{"formula": "Sb_ad on free-standing ML 2H-MoSe2", "xc": "HSE06", "remark": "such sites, shapes and spins missed their lab check", "height of the Sb atom above the sheet's outer atomic plane (charge 0) [Å]": 3.40, "Bader charge of the Sb atom (charge 0) [e]": 0.04, "net spin moment (charge -1) [μB]": 0.0, "distance from the Sb atom to its nearest neighbour, Se (charge -1) [Å]": 2.45, "height of the Sb atom above the sheet's outer atomic plane (charge -1) [Å]": 2.44, "Bader charge of the Sb atom (charge -1) [e]": -0.09}
{"formula": "brookite TiO2(100) (Pbca, free-standing slab, 6 cation layers)", "case": "indexed on a 9.2 × 5.4 × 5.1 Å cell, with 1 HCl taken up on each face per 28 Å² cell", "xc": "r²SCAN+rVV10", "remark": "not checked against measurements", "mean bond length of OH bound to 2 cations (at the surface) [Å]": 1.95, "mean Bader charge of OH bound to 2 cations (at the surface) [e]": -0.59}